Simulation summary

ωB97M-V//ωB97X-D3(BJ) run on protolysis reaction TiCl4(g) + CH3CH(CH3)OH(g) → Ti(CH3CH(CH3)O)Cl3(g) + HCl(g) (remark: this method missed its lab check on transition metals' reaction enthalpies) finished: Gibbs energy of reaction at 200 °C and 1 bar = -23.5 kJ/mol, Gibbs energy of reaction at 300 °C and 1 bar = -21.5 kJ/mol, Gibbs energy of reaction at 400 °C and 1 bar = -19.5 kJ/mol